Calculated properties

1. CoCu (P$\bar{6}$m2): DFT (PBE) (remark: doubtful) net magnetization 0.84 Bohr magnetons per atom
2. ordered PbHf$_{0.5}$Ti$_{0.5}$O$_3$ (Pmm2), biaxial ε$_∥$ = +1.6%, (001) plane: MS2 average electron effective mass 0.31 m_0
3. CoSn2Si (Cmce): DFT (PBE) largest atomic spin magnetic moment 0.000 μB
4. CuAu-ordered GaP$_{0.5}$As$_{0.5}$, lattice fixed to that of Al$_2$PAs: HSE06@PBE calculated lowest direct band-gap energy E$_{dir}$ 1.815 eV [experiment: GaP0.5As0.5 (alloy, F-43m): smallest direct gap 2.04 eV (polycrystal, 1e+17 carriers per cm³, 300 K, electroreflectance)]
5. antimony sulfide (R$\bar{3}$m): PBEsol0 calculated bandgap 1.11 eV [experiment: Sb2S3 (Pnma): band gap 1.63 eV (300 K, direct)]
6. ordered MoS$_{0.75}$Se$_{1.25}$ (P3m1), biaxial ε$_∥$ = +0.8%, (0001) plane: GFN1-xTB (tight binding) (remark: doubtful: it relaxed to a cell whose proportions differ from the given one's by over 8%) strain-induced change in total energy 1.255 meV atom⁻¹, mean in-plane stress σ$_∥$ (positive = tensile) 1.283 GPa
7. MnGaAlS$_4$, isolated sheet, +4.5% in-plane uniaxial strain perpendicular to the shortest lattice vector: DFT (PBE) (remark: doubtful) work function 3.75 eV
8. Eu5Zn2Ga7 (Cmcm): PBE+U net magnetization 2.55 Bohr magnetons per atom
9. LiCu$_4$BiO$_4$ (C2), biaxial ε$_∥$ = -0.5%, (001) plane: DFT (PBEsol) average electron effective mass 0.94 m_0
10. RuPd4AlI2, sheet, +1% biaxial strain in its plane: DFT (PBEsol) work function 4.79 eV
11. ordered W$_{0.5}$Mo$_{0.5}$Se$_2$, isolated sheet, in-plane strain: +2.4%, biaxial: DFT (PBEsol) calculated lowest direct band-gap energy E$_{dir}$ 1.358 eV
12. BiSbTe$_3$ (Cm): HSE06@PBE calculated lowest direct band-gap energy E$_{dir}$ 0.594 eV